Compound; Space group; Functional; Result
Na2Cr2PaS6; C2/m; r²SCAN; normalized first moment of the occupied S 3p projected density of states about EF -3.89 eV
La3CTe2; C2/c; r2SCAN+rVV10; "normalized first moment of the occupied Te 5s projected density of states about EF -11.88 eV; Te 5p orbital occupancy per atom 4.4; normalized first moment of the occupied Te 5p projected density of states about EF -3.60 eV"
Ba2GaAsP; Pmmn; r2SCAN+rVV10; "normalized first moment of the occupied As 4s projected density of states about EF -10.26 eV; As 4p orbital occupancy per atom 4.5; normalized first moment of the occupied As 4p projected density of states about EF -2.06 eV; P 3p orbital occupancy per atom 4.2; normalized first moment of the occupied P 3p projected density of states about EF -2.75 eV"
Y5SnS4; I4/m; r²SCAN; normalized first moment of the occupied S 3p projected density of states about EF -5.32 eV
Sc3In2Te6; C2/m; r2SCAN+rVV10; "normalized first moment of the occupied Te 5s projected density of states about EF -11.04 eV; Te 5p orbital occupancy per atom 4.6; normalized first moment of the occupied Te 5p projected density of states about EF -2.57 eV"
La3Se2S; P-3m1; r2SCAN+rVV10; normalized first moment of the occupied S 3p projected density of states about EF -4.71 eV
La2Ni4SbP3; P-4m2; r²SCAN; "normalized first moment of the occupied Sb 5s projected density of states about EF -10.15 eV; Sb 5p orbital occupancy per atom 3.3; normalized first moment of the occupied Sb 5p projected density of states about EF -4.36 eV; P 3p orbital occupancy per atom 3.7; normalized first moment of the occupied P 3p projected density of states about EF -4.17 eV"
SrPb2Sb2; R-3m; r2SCAN+rVV10; normalized first moment of the occupied Sb 5p projected density of states about EF -2.47 eV
Ag2GaTeSe4; P1; r2SCAN+rVV10; "normalized first moment of the occupied Te 5s projected density of states about EF -11.31 eV; Te 5p orbital occupancy per atom 3.6; normalized first moment of the occupied Te 5p projected density of states about EF -3.57 eV; Se 4p orbital occupancy per atom 4.5; normalized first moment of the occupied Se 4p projected density of states about EF -2.87 eV"
Y7GeS5; Cmcm; r²SCAN; normalized first moment of the occupied S 3p projected density of states about EF -5.39 eV
K5Pb2S5; C2/m; r2SCAN+rVV10; normalized first moment of the occupied S 3p projected density of states about EF -2.30 eV
La6P2TeSe3; C2/m; r2SCAN+rVV10; "normalized first moment of the occupied Te 5s projected density of states about EF -12.17 eV; Te 5p orbital occupancy per atom 4.3; normalized first moment of the occupied Te 5p projected density of states about EF -3.92 eV; Se 4p orbital occupancy per atom 4.5; normalized first moment of the occupied Se 4p projected density of states about EF -4.25 eV"
Sn3Te2Se; C2/c; r2SCAN+rVV10; "normalized first moment of the occupied Te 5p projected density of states about EF -3.40 eV; Se 4p orbital occupancy per atom 4.5; normalized first moment of the occupied Se 4p projected density of states about EF -3.55 eV"
ZnInSb; Pnma; r2SCAN+rVV10; "normalized first moment of the occupied Sb 5s projected density of states about EF -9.28 eV; Sb 5p orbital occupancy per atom 4.0; normalized first moment of the occupied Sb 5p projected density of states about EF -2.87 eV"
BaGaBi; P63mc; r2SCAN+rVV10; "normalized first moment of the occupied Bi 6s projected density of states about EF -11.40 eV; Bi 6p orbital occupancy per atom 3.8; normalized first moment of the occupied Bi 6p projected density of states about EF -2.94 eV"
cubic GaV4S8; -; r²SCAN; normalized first moment of the occupied S 3p projected density of states about EF -3.95 eV
La6Bi3As2Te; C2/m; r2SCAN+rVV10; "normalized first moment of the occupied Te 5s projected density of states about EF -11.98 eV; Te 5p orbital occupancy per atom 4.4; normalized first moment of the occupied Te 5p projected density of states about EF -3.76 eV"
UAs2; Pnma; r²SCAN; normalized first moment of the occupied As 4p projected density of states about EF -2.81 eV
TlCu4S3; P4/mmm; r²SCAN; normalized first moment of the occupied S 3p projected density of states about EF -4.16 eV
TlReCl6; R-3; r2SCAN+rVV10; normalized first moment of the occupied Cl 3p projected density of states about EF -2.94 eV
Sr3Sn4Sb; I4/mcm; r²SCAN; normalized first moment of the occupied Sb 5p projected density of states about EF -1.14 eV
CrSn4Se8; R-3m; r2SCAN+rVV10; normalized first moment of the occupied Se 4p projected density of states about EF -3.27 eV
Ta8VC4S8; R-3m; r²SCAN; normalized first moment of the occupied S 3p projected density of states about EF -4.19 eV
LaBiSe; P4/nmm; r2SCAN+rVV10; "normalized first moment of the occupied Bi 6p projected density of states about EF -2.47 eV; Se 4p orbital occupancy per atom 4.6; normalized first moment of the occupied Se 4p projected density of states about EF -2.91 eV"